DFT results

| crystal | space group | case | functional | remark | result | observed |
|---|---|---|---|---|---|---|
| WMoRuRh | P4/mmm | 2 + 2 superlattice | PBEsol | - | enthalpy of formation -0.07 eV atom⁻¹ | - |
| MgPb2SnS4 | C2/m | - | PBEsol | doubtful: the gap is so narrow that the bands may be inverted | direction-averaged hole mass m$_h$ (harmonic mean) 0.257 m₀ | - |
| MnMo$_2$O$_8$Zn | P$\bar{1}$ | 2 + 2 superlattice | HSE06 | - | computed E$_g$ 1.95 eV | - |
| LaYIr2AlGa2 | Cm | 1 + 1 superlattice | MACE-MPA-0 (machine-learned potential) | - | elastic-constant Debye temperature T$_D$ 256.5 K | - |
| Nb2SnSiAs2 | P21/m | 2 + 2 superlattice | PET-OMat-S (machine-learned potential) | - | cell volume per atom 18.2 Å3/atom | - |
| Cd$_3$Mg$_3$S$_2$Te$_4$ | Cm | - | HSE06 | - | computed E$_g$ 1.99 eV | - |
| FeN$_2$ (iron pernitride) | Pnnm | - | r2SCAN | - | enthalpy of formation 0.20 eV atom⁻¹ | - |
| Ag$_3$Cu$_2$Sc | Imm2 | - | MS-PBEl | - | N(E) within ~0.4 eV of E$_F$ 0.531 states/eV per atom | - |
| Ca2Ag3Ga | R-3m | - | OFR2 | doubtful: it includes the strain energy of another functional's geometry | enthalpy of formation -0.30 eV atom⁻¹ | - |
| AgAu | R$\bar{3}$m | - | r2SCAN | - | enthalpy of formation -0.06 eV atom⁻¹ | Ag0.5Au0.5 (alloy, Fm-3m): formation enthalpy = -0.95 kcal/mol (solid solution) |
| LaNi | P63/mmc | - | sX-LDA | - | computed E$_g$ 0.00 eV | LaNi (Cmcm): band gap = 0 eV (a metal, no gap) |
| MoNi$_4$V | Pmmm | 1 + 1 superlattice | PBEsol | - | bulk modulus 248 GPa | - |